r²SCAN+rVV10//rev-vdW-DF2 gives Ir(cod)Cp adsorbed on Ir(211) precovered with 1.6 (Cp) per nm² (1.82 nm² cell, cod: 1,5-cyclooctadiene) (remark: the same calculation in rev-vdW-DF2 missed its lab check on clean surfaces) a formation energy (against Ir(cod)Cp(g)) of -3.53 eV and a change in adsorption energy from the clean surface (positive if weaker) of 1.06 eV.
HISS predicts that interstitial oxygen near the interfaces of SiO2 with the two polar faces of Al0.25Ga0.75N (2.4 Å into the Al0.25Ga0.75N from interface 2, the N face, (000-1), of Al0.25Ga0.75N against SiO2, bonded to 2 Al + 2 Ga at charge +2, bonded to 2 Al + 1 Ga at charge -2, Fermi level at the VBM of Al0.25Ga0.75N, against O2 molecules) (remark: one site in one model; includes a wider rearrangement of the stack; the defect moves or rebonds away from this site; its depth differs with its charge; not checked against measurements) has a formation energy (charge +1) of -1.47 eV.
r²SCAN+rVV10//rev-vdW-DF2 gives Zr(CH3)2 adsorbed on Al-terminated D023-ZrAl3(110) (remark: the same calculation in rev-vdW-DF2 missed its lab check) a formation energy (against Zr(s), CH4(g) and H2(g)) of 0.04 eV.
r²SCAN+rVV10//rev-vdW-DF2 gives OH on the (111) surface of rhodium precovered with 3.0 PF3 species per nm² (cell cross-section 1.01 nm^2) (remark: the same calculation in rev-vdW-DF2 missed its lab check on clean surfaces; the slab's lower magnetic state isn't used) a formation energy (against H2O(g) and H2(g)) of -0.18 eV and a change in adsorption energy from the clean surface (positive if weaker) of 0.00 eV.
RPBE//rev-vdW-DF2 gives CF on the (0001) surface of ruthenium precovered with 3.9 CN species per nm² (cell cross-section 1.02 nm^2) (remark: the same calculation in rev-vdW-DF2 missed its lab check on clean surfaces) a formation energy (against CH4(g), HF(g) and H2(g)) of 1.86 eV and a change in adsorption energy from the clean surface (positive if weaker) of 0.28 eV.
r²SCAN+rVV10//rev-vdW-DF2 predicts that Ru(CH3C(O)CHC(CH2)O)(acac)(CO)2 adsorbed on Al/Ru-terminated RuAl(110) (acac: acetylacetonate) (remark: the same calculation in rev-vdW-DF2 missed its lab check; the slab's lower magnetic state isn't used) has a formation energy (against Ru(s), CH4(g), H2O(g) and H2(g)) of 11.95 eV.
r²SCAN+rVV10//rev-vdW-DF2 predicts that OOH on the (110) surface of molybdenum precovered with 2.9 (CH3)3CN species per nm² (cell cross-section 1.75 nm^2) (remark: the same calculation in rev-vdW-DF2 missed its lab check on clean surfaces; an adsorbed state may be short-lived; only a state on top of the layer, and a chemisorbed one may have been missed) has a formation energy (against H2O(g) and H2(g)) of 4.84 eV.